Calculated properties

## amorphous SiO₂ with 4.1 OH/nm², reaction O-H* + HfCl4 → O-HfCl3* + HCl at a full inhibitor layer of butyltrihydroxysilane (bound by Si(nBu)(OH)3 + H* → SiC4H11O2* + H2O; 2.8 per nm²), surface cell area 1.45 nm²
ωB97M-V//r2SCAN+rVV10 results
remark: not checked against measurements; one patch of a glass that a learned potential made; the slab has a lower form
energy of the transition state with respect to the separated reactants: -0.44 eV
activation energy from the adsorbed state: 1.39 eV
change in transition-state energy on inhibition, inhibited minus uninhibited, most favourable site on each surface: 0.27 eV
reaction energy from the separated reactants to the adsorbed products: -0.66 eV
energy of the separated products relative to the separated reactants: -0.39 eV